HSE12s predicts that ZrTi2Nb6 (C2/m, #12) has a theoretical energy band gap of 0.00 eV.

DFT (LDA) gives spinel NiCo2S4 a DOS within ~0.4 eV of EF of 0.582 states/eV per atom.

DFT-PBEsol gives a (100)-oriented film of SrPd2InSn (approximately 9 Å thick, indexed in the unit cell of the ordered structure) a DOS within ~0.2 eV of EF of 0.586 states/eV per atom.

rev-vdW-DF2 gives a neutral missing zinc atom in Ti3Zn2N (P4_132, #213) (24-atom host supercell) a DOS within ~0.4 eV of EF of 0.954 states/eV per atom.